Within r2SCAN meta-GGA, FeNiPd (I4mm, no. 107) is found to have an imaginary dielectric function ε$_2$ (interband only) at 0.5 eV of 37, an imaginary dielectric function ε$_2$ (interband only) at 0.75 eV of 36, an imaginary dielectric function ε$_2$ (interband only) at 1 eV of 41, an imaginary dielectric function ε$_2$ (interband only) at 1.25 eV of 40, an imaginary dielectric function ε$_2$ (interband only) at 1.5 eV of 30 and an imaginary dielectric function ε$_2$ (interband only) at 2 eV of 23. Within r2SCAN meta-GGA, Rh2Ir7Pt (P-1) is found to have an imaginary dielectric function ε$_2$ (interband only) at 3 eV of 17 and an imaginary dielectric function ε$_2$ (interband only) at 5 eV of 4.8. Within r2SCAN meta-GGA, Mg$_2$Ni$_3$In (P6$_3$/mmc, no. 194) is found to have an imaginary dielectric function ε$_2$ (interband only) at 3 eV of 12 and an imaginary dielectric function ε$_2$ (interband only) at 5 eV of 5.5. Within r2SCAN meta-GGA, V$_6$GeAs (Pm$\bar{3}$, no. 200) is found to have an imaginary dielectric function ε$_2$ (interband only) at 0.5 eV of 64, an imaginary dielectric function ε$_2$ (interband only) at 0.75 eV of 46, an imaginary dielectric function ε$_2$ (interband only) at 1 eV of 39, an imaginary dielectric function ε$_2$ (interband only) at 1.25 eV of 45, an imaginary dielectric function ε$_2$ (interband only) at 1.5 eV of 39 and an imaginary dielectric function ε$_2$ (interband only) at 2 eV of 35. YSc$_2$Pd$_4$Ga (R$\bar{3}$m, no. 166) was studied in r2SCAN meta-GGA, where its imaginary dielectric function ε$_2$ (interband only) at 3 eV equals 8.2 and its imaginary dielectric function ε$_2$ (interband only) at 5 eV equals 12. BaCu9Ge4 (I4/mcm) was studied in r2SCAN meta-GGA, where its imaginary dielectric function ε$_2$ (interband only) at 3 eV equals 12 and its imaginary dielectric function ε$_2$ (interband only) at 5 eV equals 7.3. Within r2SCAN meta-GGA, Sr$_2$CuSi$_3$ (Fmmm, no. 69) is found to have an imaginary dielectric function ε$_2$ (interband only) at 3 eV of 13 and an imaginary dielectric function ε$_2$ (interband only) at 5 eV of 7.5. Zr$_9$Mo$_4$Co (P6$_3$/mmc, no. 194) was studied in r2SCAN meta-GGA, where its imaginary dielectric function ε$_2$ (interband only) at 0.5 eV equals 109, its imaginary dielectric function ε$_2$ (interband only) at 0.75 eV equals 79, its imaginary dielectric function ε$_2$ (interband only) at 1 eV equals 58, its imaginary dielectric function ε$_2$ (interband only) at 1.25 eV equals 45, its imaginary dielectric function ε$_2$ (interband only) at 1.5 eV equals 37 and its imaginary dielectric function ε$_2$ (interband only) at 2 eV equals 28. Ba$_4$CuAu$_3$ (Pmm2, no. 25) was studied in r2SCAN meta-GGA, where its imaginary dielectric function ε$_2$ (interband only) at 0.5 eV equals 29, its imaginary dielectric function ε$_2$ (interband only) at 0.75 eV equals 24, its imaginary dielectric function ε$_2$ (interband only) at 1 eV equals 18, its imaginary dielectric function ε$_2$ (interband only) at 1.25 eV equals 19, its imaginary dielectric function ε$_2$ (interband only) at 1.5 eV equals 15 and its imaginary dielectric function ε$_2$ (interband only) at 2 eV equals 7.1. Within r2SCAN meta-GGA, Sr$_2$Ga$_5$Ge (Cmcm, no. 63) is found to have an imaginary dielectric function ε$_2$ (interband only) at 0.5 eV of 37, an imaginary dielectric function ε$_2$ (interband only) at 0.75 eV of 37, an imaginary dielectric function ε$_2$ (interband only) at 1 eV of 28, an imaginary dielectric function ε$_2$ (interband only) at 1.25 eV of 27, an imaginary dielectric function ε$_2$ (interband only) at 1.5 eV of 27 and an imaginary dielectric function ε$_2$ (interband only) at 2 eV of 27. LaCu2ZnGa (I-4m2) was studied in r2SCAN meta-GGA, where its imaginary dielectric function ε$_2$ (interband only) at 3 eV equals 8.4 and its imaginary dielectric function ε$_2$ (interband only) at 5 eV equals 6.8. Within r2SCAN meta-GGA, Sr$_3$Ag$_4$Au$_4$ (Immm, no. 71) is found to have an imaginary dielectric function ε$_2$ (interband only) at 0.5 eV of 60, an imaginary dielectric function ε$_2$ (interband only) at 0.75 eV of 39, an imaginary dielectric function ε$_2$ (interband only) at 1 eV of 26, an imaginary dielectric function ε$_2$ (interband only) at 1.25 eV of 17, an imaginary dielectric function ε$_2$ (interband only) at 1.5 eV of 13 and an imaginary dielectric function ε$_2$ (interband only) at 2 eV of 8.7. Within r2SCAN meta-GGA, ZrCu$_2$Ga$_2$ (I4/mmm, no. 139) is found to have an imaginary dielectric function ε$_2$ (interband only) at 3 eV of 12 and an imaginary dielectric function ε$_2$ (interband only) at 5 eV of 10. Cu$_2$Sn (Fd$\bar{3}$m, no. 227) was studied in r2SCAN meta-GGA, where its imaginary dielectric function ε$_2$ (interband only) at 0.5 eV equals 70, its imaginary dielectric function ε$_2$ (interband only) at 0.75 eV equals 55, its imaginary dielectric function ε$_2$ (interband only) at 1 eV equals 41, its imaginary dielectric function ε$_2$ (interband only) at 1.25 eV equals 27, its imaginary dielectric function ε$_2$ (interband only) at 1.5 eV equals 31 and its imaginary dielectric function ε$_2$ (interband only) at 2 eV equals 28. Sc$_2$Ir$_3$Ga (P$\bar{3}$m1, no. 164) was studied in r2SCAN meta-GGA, where its imaginary dielectric function ε$_2$ (interband only) at 0.5 eV equals 74, its imaginary dielectric function ε$_2$ (interband only) at 0.75 eV equals 60, its imaginary dielectric function ε$_2$ (interband only) at 1 eV equals 55, its imaginary dielectric function ε$_2$ (interband only) at 1.25 eV equals 48, its imaginary dielectric function ε$_2$ (interband only) at 1.5 eV equals 37 and its imaginary dielectric function ε$_2$ (interband only) at 2 eV equals 18. CaMgAg$_4$Al$_2$ (R$\bar{3}$m, no. 166) was studied in r2SCAN meta-GGA, where its imaginary dielectric function ε$_2$ (interband only) at 0.5 eV equals 57, its imaginary dielectric function ε$_2$ (interband only) at 0.75 eV equals 35, its imaginary dielectric function ε$_2$ (interband only) at 1 eV equals 25, its imaginary dielectric function ε$_2$ (interband only) at 1.25 eV equals 22, its imaginary dielectric function ε$_2$ (interband only) at 1.5 eV equals 20 and its imaginary dielectric function ε$_2$ (interband only) at 2 eV equals 9.6.